Computed values

compound & symmetry & method & remark & result \\
\hline
Y5LiS8 & I-4 & MACE-MPA-0 (machine-learned potential) & - & C$_{44}$ 30.49 GPa; highest phonon frequency at q = 0 for the cell used in the calculation 306.4 cm⁻¹; ν (Hill average) 0.300; longitudinal sound velocity v$_l$ (polycrystalline) 5.412 km/s; shear sound speed (polycrystalline) 2.892 km/s; elastic-constant Debye temperature T$_D$ 350.7 K \\
In$_2$LiPt & Fm$\bar{3}$m & PBEsol & - & C$_{44}$ 62.39 GPa; ν (Hill average) 0.341; longitudinal sound velocity v$_l$ (polycrystalline) 3.757 km/s; shear sound speed (polycrystalline) 1.847 km/s; elastic-constant Debye temperature T$_D$ 239.0 K \\
ordered Al$_{0.5}$In$_{0.5}$Se & Cm & PBEsol & doubtful: it relaxed to a cell whose proportions differ from the given one's by over 8% & C$_{44}$ 27.71 GPa; ν (Hill average) 0.260; longitudinal sound velocity v$_l$ (polycrystalline) 4.053 km/s; shear sound speed (polycrystalline) 2.308 km/s; elastic-constant Debye temperature T$_D$ 270.4 K \\
Cs3SbF6 & R3 & PET-MAD-S 1.6 (machine-learned potential) & - & C$_{44}$ 5.42 GPa; highest phonon frequency at q = 0 for the cell used in the calculation 462.8 cm⁻¹; ν (Hill average) 0.394; longitudinal sound velocity v$_l$ (polycrystalline) 2.665 km/s; shear sound speed (polycrystalline) 1.117 km/s; elastic-constant Debye temperature T$_D$ 131.3 K \\
CuFePd$_2$ & P4/mmm & EAM (force field) & - & C$_{44}$ 76.76 GPa; ν (Hill average) 0.369; longitudinal sound velocity v$_l$ (polycrystalline) 4.706 km/s; shear sound speed (polycrystalline) 2.145 km/s; elastic-constant Debye temperature T$_D$ 303.0 K \\
Cu2Zn3 & R-3m & PET-MAD-S 1.6 (machine-learned potential) & - & C$_{44}$ 32.70 GPa; ν (Hill average) 0.363; longitudinal sound velocity v$_l$ (polycrystalline) 4.279 km/s; shear sound speed (polycrystalline) 1.982 km/s; elastic-constant Debye temperature T$_D$ 284.9 K \\
As$_2$CCa & R$\bar{3}$m & PET-MAD-S 1.6 (machine-learned potential) & - & C$_{44}$ 2.38 GPa; ν (Hill average) 0.426 \\
Ca2MgNAs & P4/mmm & PBEsol & - & C$_{44}$ 63.79 GPa; ν (Hill average) 0.174; longitudinal sound velocity v$_l$ (polycrystalline) 6.682 km/s; shear sound speed (polycrystalline) 4.198 km/s; elastic-constant Debye temperature T$_D$ 517.4 K \\